First-principles data

transition-state theory on r2SCAN+rVV10 gives the reaction [C2H3O2]* + Ti(NMe2)4 → NMe2* + [C2H3O2]Ti(NMe2)3 (Ti(NMe2)4 = tetrakis(dimethylamido)titanium) at a full inhibitor layer of acetic acid (bound by AcOH + OH* → C2H3O2* + H2O; 3.4 per nm²) on a-SiO$_2$ slab with 4.1 surface OH per nm² (1.45 nm² cell, gas at 10 Pa) (remark: not checked against measurements; from a constrained structure, not a true saddle; one patch of a glass that a learned potential made; the slab has a lower form; with estimated vibrations) a Arrhenius activation energy of the reaction from the adsorbed state (250 °C) of 0.68 eV, a log10 of the prefactor of the reaction from the adsorbed state in s⁻¹ (250 °C) of 8.4, a log10 of the rate constant of the reaction from the adsorbed state in s⁻¹ (250 °C) of 1.8, a log10 of the reverse rate constant in s⁻¹ (250 °C) of 11.4 and a log10 of the reaction probability per collision (250 °C) of -11.1.
transition-state theory on rev-vdW-DF2//r2SCAN+rVV10 predicts that the reaction HfCl4 → HfCl4* (between the inhibitors) at a full inhibitor layer of trimethoxy(propyl)silane (bound by Si(nPr)(OMe)3 → SiC5H13O2* + CH2O* + ½ H2; 2.0 per nm²) on clean Mo(110) (1.54 nm² cell, gas at 10 Pa) (remark: not checked against measurements; from a constrained structure, not a true saddle; the inhibitors move aside, over an unknown barrier; the top may be a constrained point on the way into the layer; with estimated vibrations) has a Arrhenius activation energy of the reaction from the adsorbed state (250 °C) of 0.61 eV, a log10 of the rate constant of the reaction from the adsorbed state in s⁻¹ (250 °C) of 6.2, a log10 of the reverse rate constant in s⁻¹ (250 °C) of -4.2 and a log10 of the reaction probability per collision (250 °C) of -7.2.
transition-state theory on r2SCAN+rVV10 predicts that the reaction Mo(CO)6 → Mo(CO)5* + CO at a full inhibitor layer of benzenethiol (bound by PhSH + NH2* → C6H5S* + NH3; 3.4 per nm²), less one molecule per cell, on a-Si$_3$N$_4$ with 4.3 NH$_2$/nm² and 4.3 NH/nm² (1.16 nm² cell, gas at 10 Pa) (remark: not checked against measurements; an unconfirmed saddle; its edge-sharing tetrahedra may be unusually reactive; one patch of a glass that a learned potential made; the slab has a lower form; with estimated vibrations) has a Arrhenius activation energy of the reaction from the adsorbed state (250 °C) of 1.35 eV, a log10 of the prefactor of the reaction from the adsorbed state in s⁻¹ (250 °C) of 11.8, a log10 of the rate constant of the reaction from the adsorbed state in s⁻¹ (250 °C) of -1.2, a log10 of the reverse rate constant in s⁻¹ (250 °C) of 4.4 and a log10 of the reaction probability per collision (250 °C) of -14.0.
transition-state theory on optB88-vdW//r2SCAN+rVV10 gives the reaction AlMe2(OiPr) → AlMe(OiPr)* + Me* (AlMe2(OiPr) = isopropoxodimethylaluminium) at a full inhibitor layer of aniline (bound by aniline → C6H6N* + ½ H2; 1.9 per nm²) on clean Ru(0001) (1.57 nm² cell, gas at 10 Pa) (remark: not checked against measurements; with estimated vibrations) a Arrhenius activation energy of the reaction from the adsorbed state (250 °C) of 0.82 eV, a log10 of the rate constant of the reaction from the adsorbed state in s⁻¹ (250 °C) of 5.1, a log10 of the reverse rate constant in s⁻¹ (250 °C) of 10.6 and a log10 of the forward rate per site in s⁻¹, ignoring the reverse reaction (250 °C) of 4.3.
transition-state theory on ωB97M-V//r2SCAN+rVV10 predicts that the reaction C4H4N* + H2 → pyrrole + H* at a full inhibitor layer of pyrrole (bound by pyrrole + OH* → C4H4N* + H2O; 2.7 per nm²) on amorphous Al2O3 with 7.2 OH per nm² (1.11 nm² cell, gas at 10 Pa) (remark: r2SCAN+rVV10 missed its lab check on layers' densities and losses; a higher saddle may lie on the way; one patch of a glass that a learned potential made; the slab has a lower form) has a Arrhenius activation energy of the reaction from the adsorbed state (250 °C) of 1.82 eV, a log10 of the rate constant of the reaction from the adsorbed state in s⁻¹ (250 °C) of -6.6, a log10 of the reverse rate constant in s⁻¹ (250 °C) of 4.6 and a log10 of the reaction probability per collision (250 °C) of -19.8.
transition-state theory on r2SCAN+rVV10 gives the reaction [CHO2]* + MoCl5 → Cl* + [CHO2]MoCl4* at a full inhibitor layer of HCOOH (bound by HCOOH → CHO2* + ½ H2; 7.4 per nm²), less one molecule per cell, on clean W(110) (1.48 nm² cell, gas at 10 Pa) (remark: not checked against measurements; with estimated vibrations) a Arrhenius activation energy of the reaction from the adsorbed state (400 °C) of 1.22 eV, a log10 of the prefactor of the reaction from the adsorbed state in s⁻¹ (400 °C) of 13.2, a log10 of the rate constant of the reaction from the adsorbed state in s⁻¹ (400 °C) of 4.1, a log10 of the reverse rate constant in s⁻¹ (400 °C) of 6.7 and a log10 of the forward rate per site in s⁻¹, ignoring the reverse reaction (400 °C) of 3.8.
transition-state theory on ωB97M-V//r2SCAN+rVV10 predicts that the reaction O-H* + HfCl4 → O-HfCl3* + HCl at a full inhibitor layer of aniline (bound by aniline + OH* → C6H6N* + H2O; 4.2 per nm²) on amorphous HfO2 with 6.7 OH per nm² (1.19 nm² cell, gas at 10 Pa) (remark: not checked against measurements; one patch of a glass that a learned potential made; with estimated vibrations) has a Arrhenius activation energy of the reaction from the adsorbed state (250 °C) of 0.94 eV, a log10 of the rate constant of the reaction from the adsorbed state in s⁻¹ (250 °C) of 4.1, a log10 of the reverse rate constant in s⁻¹ (250 °C) of -1.6, a Arrhenius activation energy of desorption of the gaseous product (250 °C) of 0.17 eV, a log10 of the rate constant of desorption of the gaseous product in s⁻¹ (250 °C) of 12.6 and a log10 of the reaction probability per collision (250 °C) of -8.0.
transition-state theory on r2SCAN+rVV10 gives the reaction O-H* + MoO2Cl2 → O-MoO2Cl* + HCl at a full inhibitor layer of bis(dimethylamino)dimethylsilane (bound by SiMe2(NMe2)2 + H* → SiC4H12N* + C2H7N; 3.1 per nm²), less one molecule per cell, on a-Ta$_2$O$_5$ slab with 4.7 surface OH per nm² (1.27 nm² cell, gas at 10 Pa) (remark: not checked against measurements; one patch of a glass that a learned potential made; the slab has a lower form; with estimated vibrations) a Arrhenius activation energy of the reaction from the adsorbed state (400 °C) of 0.19 eV, a log10 of the prefactor of the reaction from the adsorbed state in s⁻¹ (400 °C) of 11.8, a log10 of the rate constant of the reaction from the adsorbed state in s⁻¹ (400 °C) of 10.4, a log10 of the reverse rate constant in s⁻¹ (400 °C) of 10.6 and a log10 of the reaction probability per collision (400 °C) of -3.7.
transition-state theory on rev-vdW-DF2//r2SCAN+rVV10 predicts that the reaction O-H* + butanal → O-(butanal·H)* on Cu$_2$O(100) with 5.6 bridging OH/nm² (model of native copper oxide) (1.43 nm² cell, gas at 10 Pa) (remark: this method missed its lab check on sticking probabilities) has a Arrhenius activation energy of the reaction from the adsorbed state (250 °C) of 1.30 eV, a log10 of the rate constant of the reaction from the adsorbed state in s⁻¹ (250 °C) of -0.7, a log10 of the reverse rate constant in s⁻¹ (250 °C) of -0.4 and a log10 of the forward rate per site in s⁻¹, ignoring the reverse reaction (250 °C) of -8.1.
transition-state theory on r2SCAN+rVV10 gives the reaction Hf(NMe2)4 → C8H23HfN4* + H* (by C-H scission; Hf(NMe2)4 = tetrakis(dimethylamido)hafnium) at a full inhibitor layer of trimethoxy(propyl)silane (bound by Si(nPr)(OMe)3 → SiC6H15O3* + ½ H2; 1.8 per nm²), less one molecule per cell, on clean Pt(111) (1.67 nm² cell, gas at 10 Pa) (remark: not checked against measurements; with estimated vibrations) a Arrhenius activation energy of the reaction from the adsorbed state (250 °C) of 0.87 eV, a log10 of the prefactor of the reaction from the adsorbed state in s⁻¹ (250 °C) of 13.1, a log10 of the rate constant of the reaction from the adsorbed state in s⁻¹ (250 °C) of 4.7, a log10 of the reverse rate constant in s⁻¹ (250 °C) of 4.0 and a log10 of the reaction probability per collision (250 °C) of 0.0.
transition-state theory on rev-vdW-DF2//r2SCAN+rVV10 gives the reaction Ru(EtCp)2 → C14H17Ru* + H* (by C-H scission; Ru(EtCp)2 = bis(ethylcyclopentadienyl)ruthenium) at a full inhibitor layer of aniline (bound by aniline → C6H6N* + ½ H2; 2.0 per nm²), less one molecule per cell, on bare Co(0001) (1.47 nm² cell, gas at 10 Pa) (remark: not checked against measurements; an unconfirmed saddle; with estimated vibrations) a Arrhenius activation energy of the reaction from the adsorbed state (250 °C) of 0.15 eV, a log10 of the rate constant of the reaction from the adsorbed state in s⁻¹ (250 °C) of 11.7, a log10 of the reverse rate constant in s⁻¹ (250 °C) of 5.1 and a log10 of the reaction probability per collision (250 °C) of -0.1.
transition-state theory on r2SCAN+rVV10 predicts that the reaction [C4H9S]* + HfCpCl3 → Cl* + [C4H9S]Hf(C5H5)Cl2 (HfCpCl3 = trichloro(cyclopentadienyl)hafnium) at a full inhibitor layer of butanethiol (bound by BuSH → C4H9S* + ½ H2; 6.1 per nm²) on clean Cu(111) (1.48 nm² cell, gas at 10 Pa) (remark: not checked against measurements; a surface atom is drawn up, over an unknown barrier; an inhibitor lifts off the surface, over an unknown barrier; from a constrained structure, not a true saddle; with estimated vibrations) has a Arrhenius activation energy of the reaction from the adsorbed state (250 °C) of 3.41 eV, a log10 of the prefactor of the reaction from the adsorbed state in s⁻¹ (250 °C) of 12.7, a log10 of the rate constant of the reaction from the adsorbed state in s⁻¹ (250 °C) of -20.1 and a log10 of the reaction probability per collision (250 °C) of -35.5.
transition-state theory on rev-vdW-DF2//r2SCAN+rVV10 predicts that the reaction Mo(CO)6 → Mo(CO)5* + CO* on bare cubic TaN(100), distorted (1.54 nm² cell, gas at 10 Pa) (remark: this method missed its lab check on sticking probabilities; a structure isn't fully relaxed; its electronic state is in doubt; the ideal slab's distortion is peculiar to this cell; the saddle may be that of another motion) has a Arrhenius activation energy of the reaction from the adsorbed state (250 °C) of 0.61 eV, a log10 of the rate constant of the reaction from the adsorbed state in s⁻¹ (250 °C) of 7.6, a log10 of the reverse rate constant in s⁻¹ (250 °C) of 11.0 and a log10 of the forward rate per site in s⁻¹, ignoring the reverse reaction (250 °C) of 4.2.
transition-state theory on r2SCAN+rVV10 gives the reaction O-H* + Ru(tmm)(CO)3 → O-Ru(CO)3(tmm·H)* (Ru(tmm)(CO)3 = tricarbonyl(trimethylenemethane)ruthenium) at a full inhibitor layer of 3-hexyne (bound by hexyne + H* → C6H11*; 3.0 per nm²) on hydroxylated monoclinic ZrO2(-111), with 4.5 bridging OH per nm² (1.33 nm² cell, gas at 10 Pa) (remark: not checked against measurements; a higher saddle may lie on the way; with estimated vibrations) a Arrhenius activation energy of the reaction from the adsorbed state (250 °C) of 3.45 eV, a log10 of the prefactor of the reaction from the adsorbed state in s⁻¹ (250 °C) of 13.2, a log10 of the rate constant of the reaction from the adsorbed state in s⁻¹ (250 °C) of -20.0, a log10 of the reverse rate constant in s⁻¹ (250 °C) of 6.4 and a log10 of the forward rate per site in s⁻¹, ignoring the reverse reaction (250 °C) of -30.0.
transition-state theory on r2SCAN+rVV10 gives the reaction MoO2Cl2 → MoO2Cl* + Cl* at a full inhibitor layer of bis(dimethylamino)dimethylsilane (bound by SiMe2(NMe2)2 → SiC4H12N* + C2H6N*; 1.1 per nm²) on clean (100) surface of TiN (1.78 nm² cell, gas at 10 Pa) (remark: not checked against measurements; from a constrained structure, not a true saddle; with estimated vibrations) a Arrhenius activation energy of the reaction from the adsorbed state (400 °C) of 0.43 eV, a log10 of the prefactor of the reaction from the adsorbed state in s⁻¹ (400 °C) of 13.2, a log10 of the rate constant of the reaction from the adsorbed state in s⁻¹ (400 °C) of 10.0, a log10 of the reverse rate constant in s⁻¹ (400 °C) of 9.0 and a log10 of the forward rate per site in s⁻¹, ignoring the reverse reaction (400 °C) of 4.2.
transition-state theory on rev-vdW-DF2//r2SCAN+rVV10 gives the reaction OH* + BuSH → SBu* + H2O (BuSH = butanethiol) on a-TiO$_2$ slab with 4.1 surface OH per nm² (1.46 nm² cell, gas at 10 Pa) (remark: this method missed its lab check on sticking probabilities; one patch of a glass that a learned potential made) a Arrhenius activation energy of the reaction from the adsorbed state (250 °C) of 0.29 eV, a log10 of the rate constant of the reaction from the adsorbed state in s⁻¹ (250 °C) of 9.0 and a log10 of the reaction probability per collision (250 °C) of -2.9.
transition-state theory on r2SCAN+rVV10 gives the reaction O-H* + MoO2Cl2 → O-MoO2Cl* + HCl at a full inhibitor layer of ethanol (bound by EtOH + OH* → C2H5O* + H2O; 3.4 per nm²), less one molecule per cell, on amorphous WO$_3$ with an OH density of 4.1 nm⁻², as a model of native W oxide (1.46 nm² cell, gas at 10 Pa) (remark: not checked against measurements; from a constrained structure, not a true saddle; one patch of a glass that a learned potential made; with estimated vibrations) a Arrhenius activation energy of the reaction from the adsorbed state (400 °C) of 0.62 eV, a log10 of the prefactor of the reaction from the adsorbed state in s⁻¹ (400 °C) of 13.2, a log10 of the rate constant of the reaction from the adsorbed state in s⁻¹ (400 °C) of 8.6, a log10 of the reverse rate constant in s⁻¹ (400 °C) of 10.3 and a log10 of the reaction probability per collision (400 °C) of -3.9.